First-principles data

Q: What does rev-vdW-DF2 give for a two-dimensional (2D) nanosheet of BAs [P6<sub>3</sub>/mmc, No. 194] (2-layer)?
A: The ionization energy is 5.14 eV.